DFT results

NbCoSn [F-43m] / DFT-r2SCAN / electronic dielectric constant 22.0 / ε_ion 12.2 / n 4.69 / n_max − n_min 0.000 / reflectivity below the band gap 0.420 / electronic polarizability 10.9 Å³ per formula unit
Ba2CuAlF9 [P21] / r2SCAN and HSE06 (remark: has imaginary modes) / electronic dielectric constant 2.27 / n 1.51 / n_max − n_min 0.014 / reflectivity below the band gap 0.041 / electronic polarizability 12.9 Å³ per formula unit / highest polar LO phonon frequency 701 cm^-1
Ag1 Ba1 La1 Se1 Te2 [Cmcm] / DFT-HSE06 / electronic dielectric constant 7.14 / n 2.67 / n_max − n_min 0.075 / reflectivity below the band gap 0.207 / electronic polarizability 30.7 Å³ per formula unit
Ag1 As1 Sr1 [P6₃/mmc] / DFT-HSE06 / electronic dielectric constant 12.1 / n 3.48 / n_max − n_min 0.843 / reflectivity below the band gap 0.306 / electronic polarizability 14.0 Å³ per formula unit
Cl5 Pa1 [C2/c] / DFT-HSE06 / electronic dielectric constant 3.22 / n 1.80 / n_max − n_min 0.129 / reflectivity below the band gap 0.081 / electronic polarizability 18.2 Å³ per formula unit
Mg3 N4 W1 [Pmn2₁] / DFT-HSE06 / electronic dielectric constant 4.45 / n 2.11 / n_max − n_min 0.073 / reflectivity below the band gap 0.127 / electronic polarizability 13.1 Å³ per formula unit
BaIr2O6 [R3] / DFT-HSE06 / electronic dielectric constant 12.0 / n 3.47 / n_max − n_min 0.454 / reflectivity below the band gap 0.305 / electronic polarizability 26.1 Å³ per formula unit
Al2 Ca1 P4 Sr2 [C2/m] / DFT-HSE06 / electronic dielectric constant 7.64 / n 2.76 / n_max − n_min 0.170 / reflectivity below the band gap 0.220 / electronic polarizability 34.6 Å³ per formula unit
F6 Li2 Pd1 [P4₂/mnm] / DFT-HSE06 / electronic dielectric constant 2.64 / n 1.63 / n_max − n_min 0.062 / reflectivity below the band gap 0.057 / electronic polarizability 8.10 Å³ per formula unit
C2H4AgN5O5 [Cc] / DFT-HSE06 / electronic dielectric constant 2.76 / n 1.66 / n_max − n_min 0.155 / reflectivity below the band gap 0.062 / electronic polarizability 14.5 Å³ per formula unit
Cu1 Nb1 O3 [P2₁/c] / DFT-r2SCAN / electronic dielectric constant 8.77 / ε_ion 37.2 / n 2.96 / n_max − n_min 0.256 / reflectivity below the band gap 0.245 / electronic polarizability 9.52 Å³ per formula unit
Mo3 Se4 Te2 [P3m1] / r2SCAN and r2SCAN+rVV10 / electronic dielectric constant 13.5 / ε_ion 0.59 / n 3.68 / n_max − n_min 1.611 / reflectivity below the band gap 0.328 / electronic polarizability 39.7 Å³ per formula unit
Li2W2O7 [P-1] / DFT-HSE06 / electronic dielectric constant 3.34 / n 1.83 / n_max − n_min 0.188 / reflectivity below the band gap 0.086 / electronic polarizability 14.2 Å³ per formula unit
Bi2 Cl1 O4 Tm1 [P4/mmm] / DFT-r2SCAN / electronic dielectric constant 5.05 / ε_ion 17.9 / n 2.25 / n_max − n_min 0.137 / reflectivity below the band gap 0.148 / electronic polarizability 18.0 Å³ per formula unit
Ba1 O8 P2 Zn2 [P2₁/c] / DFT-HSE06 / electronic dielectric constant 2.55 / n 1.60 / n_max − n_min 0.017 / reflectivity below the band gap 0.053 / electronic polarizability 15.6 Å³ per formula unit
Co1 Mn1 S2 [P-4m2] / DFT-HSE06 / electronic dielectric constant 6.62 / n 2.57 / n_max − n_min 0.662 / reflectivity below the band gap 0.194 / electronic polarizability 11.8 Å³ per formula unit